Calculated properties

At the DFT (PBEsol) level, triclinic CuScYS$_2$Te$_2$O$_{14}$ [P1, No. 1] shows a volume of 12.6 Å³ per atom. According to DFT (r2SCAN), P substituting for Cu in stannite Cu2ZnGeS4 [I-42m] (1 in 10) has a lattice constant a of 5.254 Å, a lattice constant c of 10.97 Å, a mean distance from the doped site to its 4 nearest neighbours of 2.394 Å and a change in volume per atom of 2.160 %.